According to GGA-PBEsol, B2 Ba2 Cd1 O6 (1 0 0) (C2/m, No. 12) (4.2 Å film) has a surface energy of 0.77 J/m2.